Calculated properties

crystal	space group	case	functional	remark	result
YHfAu4	P4/mmm	(100) surface, ending in half a plane of YAu2 over HfAu2	r2SCAN meta-GGA	-	surface energy γ 1.64 J/m^2
CaPd2Ge2	I4/mmm	(101) surface, ending in half a plane of Ca over Pd	r2SCAN meta-GGA	-	half the trace of the surface stress tensor (tensile positive) 0.5 N/m
Ba2InSbSe5	Cmc21, #36	fluorine substitutional on selenium (F_Se), site 4a at 0 0.28 0.03	r2SCAN+rVV10 with HSE06 band edges	By its imaginary polar vibration the perfect crystal would distort at 0 K, and these numbers are for the undistorted form	number of unpaired electrons in the +1 charge state 0.00; number of unpaired electrons in the 0 charge state 1; number of unpaired electrons in the -1 charge state 0.00
Ba2Zn2B6O13	P-1	(001) surface, ending in O over Zn	r2SCAN meta-GGA	-	ESS − EV (filled surface states) 0.56 eV; half the trace of the surface stress tensor (tensile positive) -0.1 N/m
Y7ScO12 (21-1) surface	C2/c, #15	terminated by 3 O, with 2 O beneath, from the bulk band edges	HSE06 hybrid DFT	-	conduction band minimum below the vacuum level 1.34 eV
MnCuSb	F-43m	(311) surface, ending in Mn over Sb	r2SCAN meta-GGA	-	work function 4.16 eV
K(H2S)(SH)	Cmc21, #36	-	r2SCAN+rVV10	-	electron affinity of the monolayer 1.55 eV; layer thickness between outermost atomic planes 5.72 Å; bulk layer spacing d 6.07 Å; closest interlayer contact distance 2.27 Å
Ba2Mn2As2O	C2/m	(20-1) surface, ending in As over Mn	r2SCAN meta-GGA	-	atom-projected moment m of the Mn atoms closest to the surface 3.73 μ_B
C8H6Br2Cl2CuN4 (100) surface	P21/c, #14	Br-terminated, with Cl beneath	r2SCAN+rVV10	-	surface relaxation Δz of the outer Br atoms (relative to the slab center, outward positive) 0.06 Å
NdCrOSe2	C2/m	(20-1) surface, ending in Se over Cr	r2SCAN meta-GGA	-	work function 5.97 eV
Zn4P6ON12	I-43m, #217	zinc vacancy (V_Zn)	HSE06 hybrid DFT	-	transition level (2+/-) above Ev 0.76 eV; transition level (2+/-) below Ec 3.88 eV; double acceptor level (-/2-) above Ev 1.21 eV; double acceptor level (-/2-) below Ec 3.43 eV
Ba6In2O (210) surface	Fm-3m, #225	terminated by a half-occupied layer of Ba2In2, with Ba beneath	r2SCAN meta-GGA	-	half the trace of the surface stress tensor (tensile positive) 0.3 N/m
As2SeS2 (101) surface	P21/c, #14	terminated by a half-occupied layer of As2S2, with AsSeS beneath	r2SCAN+rVV10	-	half the trace of the surface stress tensor (tensile positive) 0.1 N/m
PdSe2O5	C2/c	Pd vacancy, in equilibrium with the phases into which the crystal would decompose	r2SCAN+rVV10 with HSE06 band edges	-	formation energy with the Fermi level at midgap 2.15 eV
wurtzite BeSe	P63mc	interstitial Li, in the growth that favours it most	r2SCAN with HSE06 band edges	-	formation energy with the Fermi level at midgap 1.52 eV
Fe2MoAl (111) surface	Fm-3m, #225	terminated by a half-occupied layer of Fe, with Al beneath	r2SCAN meta-GGA	-	work function 3.93 eV